Mo(110) (clean surface), reaction MoOCl4 → MoOCl3* + Cl* at a full inhibitor layer of aniline (bound by aniline → C6H6N* + ½ H2; 2.6 per nm²), 1.54 nm² periodic slab model
functional: rev-vdW-DF2//r²SCAN+rVV10
remark: not checked against measurements; the inhibitors move aside, over an unknown barrier
E(adsorbed products) − E(separated reactants): -1.36 eV

dissociation of adsorbed HCN into adsorbed CH and N on Ru(10-15)
functional: r²SCAN+rVV10//rev-vdW-DF2
remark: not checked against measurements
ΔE_rxn (species adsorbed separately): -0.53 eV

amorphous SiO2 film surface with an areal OH density of 4.1/nm², reaction AlMe3 → AlC2H6* + CH3* (AlMe3 = trimethylaluminium), 1.45 nm² periodic slab model
functional: ωB97M-V//r²SCAN+rVV10
remark: not checked against measurements; one patch of a glass that a learned potential made; the slab has a lower form
E(adsorbed products) − E(separated reactants): -2.67 eV